## Os2ReYSi2 (space group Cmmm), at 1.5 GPa
optB86b-vdW results
mean density of states in a window of roughly ±0.2 eV centred on EF: 0.706 states/eV per atom

## MgZnSe2 (space group R3m), at 0.5 GPa
GGA-PBEsol results
calculated smallest direct gap: 1.592 eV